crystal & symmetry & system & theory & remark & result \\
\hline
Pd2Ni2PtZr & Imm2 & - & DFT-LDA & - & mean density of states in a window of roughly ±0.4 eV centred on EF 0.924 states/eV per atom \\
GaTi4C2Se & P-6m2 & - & r2SCAN+SOC & - & mean density of states in a window of roughly ±0.4 eV centred on EF 0.322 states/eV per atom \\
AgAu6 & P4/mmm & Pt at the Au position (12-fold site), on 1 of 24 sublattice sites & optB86b-vdW & - & mean density of states in a window of roughly ±0.4 eV centred on EF 0.287 states/eV per atom \\
Pd2Au7 & P-31m & - & DFT-LDA & - & mean density of states in a window of roughly ±0.4 eV centred on EF 0.373 states/eV per atom \\
Sr2PtNSb & P4/mmm & neutral Sb vacancy, 30-atom cell & HSEsol & - & mean density of states in a window of roughly ±0.4 eV centred on EF 0.208 states/eV per atom \\
Ti2MgO4 & Cmcm & - & DFT (r2SCAN) & doubtful: the average over energy may be far from the value at the Fermi level itself, and can even change the other way & mean density of states in a window of roughly ±0.4 eV centred on EF 0.423 states/eV per atom \\
ZnCoY2 & P4/mmm & - & SOGGA & - & mean density of states in a window of roughly ±0.4 eV centred on EF 0.791 states/eV per atom; DOS spin polarization near EF -9.93 %; maximum site-projected spin moment 0.887 Bohr magnetons \\
CuPtTi2 & P4/mmm & - & DFT (PBEsol) & - & mean density of states in a window of roughly ±0.4 eV centred on EF 1.055 states/eV per atom \\
Ni4CaAsP2 & P4/mmm & neutral P antisite on the As site, supercell size: 32 atoms & r2SCAN+SOC & - & mean density of states in a window of roughly ±0.4 eV centred on EF 0.616 states/eV per atom \\
Pd2Al & Pnma & Mo substituting for Pd (site 2 of 2), 12.5% Mo & rev-vdW-DF2 & - & mean density of states in a window of roughly ±0.4 eV centred on EF 0.555 states/eV per atom \\
Nb3Ta2C2N3 & P3m1 & P at the C position (next to 6 Ta), on 1 of 8 sublattice sites & r2SCAN+SOC & - & mean density of states in a window of roughly ±0.4 eV centred on EF 0.424 states/eV per atom \\
TiNb2Ta3C6 & P1 & neutral Nb vacancy (site 1 of 2), supercell size: 24 atoms & DFT (r2SCAN) & - & mean density of states in a window of roughly ±0.4 eV centred on EF 0.255 states/eV per atom \\